Calculated properties

WO2Cl2 in Cc, sheet, 1 layer by rVV10 => effective mass of electrons 0.52 m_0
cubic Cs2KMoCl6 in Fm-3m, No. 225 by r2SCAN (remark: doubtful) => effective mass of electrons 1.99 m_0
tetragonal K2CuBrCl6 in I4/mmm, No. 139 by r2SCAN => effective mass of electrons 0.29 m_0
Cs2CdGeTe4 in I-42m by WC => effective mass of electrons 0.43 m_0
monoclinic ordered RbCl0.8I0.2 in C2/m, No. 12 by PBEsol => effective mass of electrons 0.39 m_0
tetragonal NaMg2AlS4 in I-42m, No. 121 by WC => effective mass of electrons 0.26 m_0
In2Al2PSb2As in Cmm2 by TASK => effective mass of electrons 0.17 m_0
monoclinic InGaAl4Sb2As4 in Cm, No. 8 by PBEsol => effective mass of electrons 0.05 m_0
orthorhombic ordered GeS0.5Te0.5 in Pmc2_1, No. 26, ultrathin sheet, 2 layers by rVV10 => effective mass of electrons 0.19 m_0
orthorhombic silver gallium selenide by AK13 => effective mass of electrons 0.19 m_0
AgHS in Aem2, sheet, 1 layer by HSE06+D3 => effective mass of electrons 0.49 m_0
monoclinic ordered Mg0.5Zn0.25Cd0.25S in Cm, No. 8 by r2SCAN => effective mass of electrons 0.23 m_0